Computed values

Nb1 Ru4 Ta1 Ti2 (P4/mmm) (under biaxial strain of +1.6% in the (001) plane) was studied in PET-MAD-S 1.6 (machine-learned potential), where its elastic strain energy equals 6.438 meV atom⁻¹ and its average in-plane stress (tensile positive) equals 4.311 GPa.
Within MACE-MPA-0 (machine-learned potential), HfWCSi (R3m) is found to have a formation energy per atom of -0.35 eV per atom.
Within DFT-LDA, LaScAl2O6 (P4/mmm) (on the lattice of LaYAl2O6) is found to have an average nearest-neighbor distance of 1.979 Å and a mean bond length between the Sc site and its 12 nearest neighbours of 2.569 Å.
Within CHGNet 0.3.0 (machine-learned potential), Al1 As3 In3 N1 (P3m1) is found to have a volume of 24.2 Å^3/atom.
Within DFT (PBEsol), Na2SnMoO6 (R-3) is found to have a crystal density of 5.056 g/cm3, an average nearest-neighbor distance of 2.012 Å, an a-axis lattice constant of 5.481 Å, a c of 13.51 Å and a mean bond length between the Mo site and its 6 nearest neighbours of 1.909 Å.
Within SevenNet-l3i5+D3(BJ) (machine-learned potential), Cd1 Mg1 O5 Zn3 (R3m) (under biaxial strain of -3% in the (10-10) plane) is found to have a volume of 12.6 Å^3/atom.
Within DFT-LDA, Heusler TiRu2Al (Fm-3m) is found to have a volume of 13.4 Å^3/atom.
Within DFT-LDA, Cd1 Se1 (Fm-3m) is found to have a formation energy per atom of -0.45 eV per atom. Measurements on Cd1 Se1 (α, P63mc) find a formation enthalpy of -146.8 kJ/mol (298.15 K, Knudsen/torsion effusion).